Computed values

r²SCAN+rVV10 predicts that CsTh3N4 (R-3m) has a mean atomic volume of 19.6 Å^3/atom. r2SCAN meta-GGA predicts that Ba<sub>6</sub>V<sub>12</sub>O<sub>35</sub>(O<sub>2</sub>) (P1) has a calculated E<sub>g</sub>^dir of 2.93 eV. r2SCAN meta-GGA predicts that Y<sub>8</sub>Ir<sub>3</sub>Pd<sub>21</sub> (Fm-3m) has an E<sub>form</sub> of -0.80 eV per atom. r2SCAN meta-GGA gives KTcO<sub>3</sub> (Pm-3m) a magnetization M of 0.00 μB/atom. r²SCAN+U gives a (1 0 -1)-oriented surface of AgPd<sub>7</sub>O<sub>12</sub> (P2/m) a γ<sub>surf</sub> of 1.24 J m⁻². r²SCAN+rVV10 predicts that Sr<sub>3</sub>Sn<sub>2</sub>Se<sub>5</sub> (P-1) has an E<sub>form</sub> of -1.59 eV per atom. r²SCAN+D4 predicts that Bi2Ge3Se6 (R3m) has a ρ of 6.46 g cm⁻³, a decomposition energy ΔE<sub>d</sub> (compound minus competing phases) of 74 meV/atom and a DOS at E<sub>F</sub> of 0.16 per eV per atom. r2SCAN meta-GGA gives the (101) surface of Ni16Ge14BAs (Pm) (no spin) a γ<sub>surf</sub> of 1.42 J m⁻².